Computed values

Q: What does binary-encounter-Bethe (BEB) theory on G0W0 levels//ωB97X-D3(BJ) give for gaseous In(CF3)2 (name: bis(trifluoromethyl)indium) (remark: this method missed its lab check)?
A: The peak total electron-impact ionization cross section is 14.3 Å².

Task: estimate the binary-encounter-Bethe (BEB) theory on G0W0 levels//ωB97X-D3(BJ) result for gaseous Se(SiH3)2 (name: bis(silyl)selenium) (remark: this method missed its lab check).
Answer: peak total electron-impact ionization cross section 13.8 Å²

Task: estimate the binary-encounter-Bethe (BEB) theory on G0W0 levels//ωB97X-D3(BJ) result for gaseous Rh(EtCp)(C2H4) (name: (ethylcyclopentadienyl)(ethylene)rhodium) (remark: not checked against measurements).
Answer: peak total electron-impact ionization cross section 32.0 Å² and electron energy at the peak of the ionization cross section 71 eV

Q: What does binary-encounter-Bethe (BEB) theory on G0W0 levels//ωB97X-D3(BJ) give for gaseous Hf(NCO)3 (name: tris(isocyanato)hafnium) (remark: not checked against measurements)?
A: The peak total electron-impact ionization cross section is 18.0 Å² and the electron energy at the peak of the ionization cross section is 87 eV.

Q: What does binary-encounter-Bethe (BEB) theory on G0W0 levels//ωB97X-D3(BJ) give for gaseous MoCp(CO)2(NO) (name: dicarbonyl(cyclopentadienyl)(nitrosyl)molybdenum) (remark: not checked against measurements)?
A: The peak total electron-impact ionization cross section is 26.7 Å² and the electron energy at the peak of the ionization cross section is 79 eV.

Q: What does binary-encounter-Bethe (BEB) theory on Hartree-Fock orbitals with an ωB97M-V threshold give for gaseous InMe(NMe3) (name: methyl(trimethylamine)indium) (remark: this method missed its lab check)?
A: The peak total electron-impact ionization cross section is 18.2 Å².

Q: What does binary-encounter-Bethe (BEB) theory on Hartree-Fock orbitals with an ωB97M-V threshold give for gaseous InMe2(NHtBu) (name: (tert-butylamido)dimethylindium) (remark: this method missed its lab check)?
A: The peak total electron-impact ionization cross section is 23.2 Å².

Task: estimate the binary-encounter-Bethe (BEB) theory on G0W0 levels//ωB97X-D3(BJ) result for gaseous ZrF(NMe2) (name: (dimethylamido)fluorozirconium) (remark: not checked against measurements; a ground state's spin is unsure).
Answer: peak total electron-impact ionization cross section 15.5 Å² and electron energy at the peak of the ionization cross section 72 eV

Q: What does binary-encounter-Bethe (BEB) theory on Hartree-Fock orbitals with an ωB97M-V threshold give for gaseous SbFCl2 (name: dichlorofluoroantimony) (remark: this method missed its lab check)?
A: The peak total electron-impact ionization cross section is 10.4 Å².

Q: What does binary-encounter-Bethe (BEB) theory on Hartree-Fock orbitals with an ωB97M-V threshold give for gaseous AlMe2(acac) (name: (acetylacetonato)dimethylaluminium) (remark: this method missed its lab check)?
A: The peak total electron-impact ionization cross section is 22.0 Å².

Q: What does binary-encounter-Bethe (BEB) theory on Hartree-Fock orbitals with an ωB97M-V threshold give for gaseous InH3(CO) (name: carbonyltrihydridoindium) (remark: this method missed its lab check)?
A: The peak total electron-impact ionization cross section is 7.96 Å².

Q: What does binary-encounter-Bethe (BEB) theory on G0W0 levels//ωB97X-D3(BJ) give for gaseous Ir(hfac)(CO)2 (name: dicarbonyl(hexafluoroacetylacetonato)iridium) (remark: not checked against measurements)?
A: The peak total electron-impact ionization cross section is 29.7 Å² and the electron energy at the peak of the ionization cross section is 98 eV.

Q: What does binary-encounter-Bethe (BEB) theory on Hartree-Fock orbitals with an ωB97M-V threshold give for gaseous FeCpMe(CO)2 (name: dicarbonyl(cyclopentadienyl)(methyl)iron) (remark: not checked against measurements)?
A: The peak total electron-impact ionization cross section is 21.3 Å² and the electron energy at the peak of the ionization cross section is 88 eV.

Q: What does binary-encounter-Bethe (BEB) theory on G0W0 levels//ωB97X-D3(BJ) give for gaseous RhMeF2 (name: difluoro(methyl)rhodium) (remark: not checked against measurements)?
A: The peak total electron-impact ionization cross section is 11.0 Å² and the electron energy at the peak of the ionization cross section is 93 eV.

Q: What does binary-encounter-Bethe (BEB) theory on G0W0 levels//ωB97X-D3(BJ) give for gaseous PH2(SiH3) (name: (silyl)phosphine) (remark: this method missed its lab check)?
A: The peak total electron-impact ionization cross section is 9.42 Å².

Q: What does binary-encounter-Bethe (BEB) theory on G0W0 levels//ωB97X-D3(BJ) give for gaseous VMe3 (name: trimethylvanadium) (remark: not checked against measurements)?
A: The peak total electron-impact ionization cross section is 14.9 Å² and the electron energy at the peak of the ionization cross section is 71 eV.

Q: What does binary-encounter-Bethe (BEB) theory on G0W0 levels//ωB97X-D3(BJ) give for gaseous SeHEt (name: ethylhydridoselenium) (remark: this method missed its lab check)?
A: The peak total electron-impact ionization cross section is 11.0 Å².

Q: What does binary-encounter-Bethe (BEB) theory on G0W0 levels//ωB97X-D3(BJ) give for gaseous MoMeF5 (name: pentafluoro(methyl)molybdenum) (remark: not checked against measurements)?
A: The peak total electron-impact ionization cross section is 12.9 Å² and the electron energy at the peak of the ionization cross section is 108 eV.

Q: What does binary-encounter-Bethe (BEB) theory on G0W0 levels//ωB97X-D3(BJ) give for gaseous AsH(OH) (name: hydrido(hydroxo)arsenic) (remark: this method missed its lab check)?
A: The peak total electron-impact ionization cross section is 6.40 Å².

Task: estimate the binary-encounter-Bethe (BEB) theory on Hartree-Fock orbitals with an ωB97M-V threshold result for gaseous Ti(SiMe3)(OMe)3 (name: trimethoxo(trimethylsilyl)titanium) (remark: not checked against measurements).
Answer: peak total electron-impact ionization cross section 28.3 Å² and electron energy at the peak of the ionization cross section 78 eV

Task: estimate the binary-encounter-Bethe (BEB) theory on G0W0 levels//ωB97X-D3(BJ) result for gaseous SiMeEt (name: ethyl(methyl)silicon) (remark: this method missed its lab check).
Answer: peak total electron-impact ionization cross section 13.5 Å²

Task: estimate the binary-encounter-Bethe (BEB) theory on G0W0 levels//ωB97X-D3(BJ) result for gaseous Al(SiMe3)Cl2 (name: dichloro(trimethylsilyl)aluminium) (remark: this method missed its lab check).
Answer: peak total electron-impact ionization cross section 22.9 Å²

Task: estimate the binary-encounter-Bethe (BEB) theory on G0W0 levels//ωB97X-D3(BJ) result for gaseous InCl2(NSi2H6) (name: dichloro(disilylamido)indium) (remark: this method missed its lab check).
Answer: peak total electron-impact ionization cross section 21.0 Å²

Q: What does binary-encounter-Bethe (BEB) theory on Hartree-Fock orbitals with an ωB97M-V threshold give for gaseous GeMe2(tBu) (name: (tert-butyl)dimethylgermanium) (remark: this method missed its lab check)?
A: The peak total electron-impact ionization cross section is 20.3 Å².

Task: estimate the binary-encounter-Bethe (BEB) theory on G0W0 levels//ωB97X-D3(BJ) result for gaseous WH2 (name: tungsten dihydride) (remark: not checked against measurements).
Answer: peak total electron-impact ionization cross section 8.04 Å² and electron energy at the peak of the ionization cross section 57 eV

Q: What does binary-encounter-Bethe (BEB) theory on G0W0 levels//ωB97X-D3(BJ) give for gaseous SnMeI (name: iodo(methyl)tin) (remark: this method missed its lab check)?
A: The peak total electron-impact ionization cross section is 13.9 Å².

Task: estimate the binary-encounter-Bethe (BEB) theory on G0W0 levels//ωB97X-D3(BJ) result for gaseous Zr(OMe)4(CO) (name: carbonyltetramethoxozirconium) (remark: not checked against measurements).
Answer: peak total electron-impact ionization cross section 27.6 Å² and electron energy at the peak of the ionization cross section 82 eV

Task: estimate the binary-encounter-Bethe (BEB) theory on Hartree-Fock orbitals with an ωB97M-V threshold result for gaseous CdI2 (name: cadmium diiodide) (remark: this method missed its lab check).
Answer: peak total electron-impact ionization cross section 14.4 Å²

Q: What does binary-encounter-Bethe (BEB) theory on G0W0 levels//ωB97X-D3(BJ) give for gaseous ZnMe2(NMe3) (name: dimethyl(trimethylamine)zinc) (remark: this method missed its lab check)?
A: The peak total electron-impact ionization cross section is 21.2 Å².

Task: estimate the binary-encounter-Bethe (BEB) theory on Hartree-Fock orbitals with an ωB97M-V threshold result for gaseous Cd(OH)2 (name: dihydroxocadmium) (remark: this method missed its lab check).
Answer: peak total electron-impact ionization cross section 7.99 Å²

Task: estimate the binary-encounter-Bethe (BEB) theory on Hartree-Fock orbitals with an ωB97M-V threshold result for gaseous AsFCl2 (name: dichlorofluoroarsine) (remark: this method missed its lab check).
Answer: peak total electron-impact ionization cross section 9.78 Å²

Q: What does binary-encounter-Bethe (BEB) theory on G0W0 levels//ωB97X-D3(BJ) give for gaseous Ru(acac)2 (name: bis(acetylacetonato)ruthenium) (remark: not checked against measurements)?
A: The peak total electron-impact ionization cross section is 39.5 Å² and the electron energy at the peak of the ionization cross section is 78 eV.